DFT results

interstitial H near the interface of amorphous HfO2 on amorphous In2O3, 3.4 Å into the amorphous HfO2 from interface 1, bonded to 1 O at charge +1, bonded to 2 Hf at charge -1; HSE06 hybrid DFT (remark: one site in one model; one charge is only metastable; its depth differs with its charge; this method missed its lab check; includes rebonding); vertical charge transition level above the VBM of amorphous In2O3 (charge 0 → +1) 0.06 eV; relaxation energy after the vertical transition from charge 0 to +1 5.82 eV; 1D configuration coordinate offset ΔQ, charge states +1/0 16.9 amu^½ Å